Calculated properties

Si, carbon-nitrogen pair (Cᵢ–Nᵢ), charge 0, spin 1/2, about Cs symmetry, nucleus: Si with 1 C at 1.79 Å and 3 Si at 2.33 to 2.39 Å, 1.79 Å from the atom with the most spin by DD-PBE0 on HSE06 geometries -> net spin on the atom (in its Voronoi cell) 0.020 electrons
V_O defect in amorphous InGaZnO₄ with a low density of 5.53 g/cm³, average of 4 sites, O surrounded by 2 In + 1 Ga by HSE06 (remark: a learned potential made the glass; not checked against measurements) -> lowest single-hop barrier (charge +2, the vacancy moves) 0.65 eV
a-SiO₂ slab with 4.1 surface OH per nm², bis(cyclopentadienyl)dimethylhafnium adsorbed on a full inhibitor layer of butylphosphonic acid (bound by BuPO3H2 + OH* → PC4H10O3* + H2O; 3.4 per nm²), 1.45 nm² supercell, gas pressure 10 Pa by transition-state theory on HSE06-D3(BJ)//r²SCAN+rVV10 (remark: not checked against measurements; one patch of a glass that a learned potential made; the slab has a lower form; with estimated vibrations) -> log10 of the equilibrium fractional coverage by the intact molecule, ignoring reactions (250 °C) -7.6
Ru(0001), with a quarter layer of O in hcp hollows (2×2), S atom (bonded to H and C, and to Ru of the surface; donating an H bond to O) of intact adsorbed BuSH, coverage 0.99 per nm² by r²SCAN on r²SCAN+rVV10 geometries -> Bader charge of S (ground state) 0.00 e, Bader charge of S (with the core hole, counting its charge) -0.13 e, adsorbate's gain of Bader electrons with the core hole (which overstates the charge transfer) 0.62
a free-standing (211) film of 5 cation layers cut from antipolar orthorhombic (Pbca) ZrO2, indexed on a 10.1 × 5.3 × 5.1 Å cell, with 8 H2O taken up on each face per 91 Å² cell by PBEsol on r²SCAN+rVV10 geometries (remark: not checked against measurements; some molecules are loosely bound and turn easily; sensitive to the arrangement of H) -> magnitude of the difference between its faces' vacuum levels 0.00 eV
organosilicate glass (SiCOH) with 25% of its bridges as Si-CH₂-Si (Si₃₂C₁₆O₄₈H₃₂ model), one He atom, at the limiting constriction of one cell, ringed by 8 Si, 2 C and 6 O atoms, centre 1.22 Å from the nearest atom of the unperturbed matrix, nearest contact He–H at 2.13 Å by rev-vdW-DF2 on r²SCAN+rVV10 geometries (remark: not checked against measurements; the glass is a bond-switching model) -> barrier to permeation (highest point of the easiest path through the glass, relative to the free gas) 0.23 eV, barrier to diffusion (highest point of the easiest path through the glass, relative to the lowest site) 0.27 eV
RhH(CO)₃* on Rh(111) by optB88-vdW//rev-vdW-DF2 (remark: the same calculation in rev-vdW-DF2 missed its lab check) -> formation energy (against Rh(s), CH4(g), H2O(g) and H2(g)) 3.04 eV
AlCl/Co(0001), surface cell area 0.85 nm² by rev-vdW-DF2 (remark: not checked against measurements; a forced packing, past saturation; the program warned about an electronic state) -> mean adsorption energy per adsorbate (negative if bound) (11.8 per nm²) -2.24 eV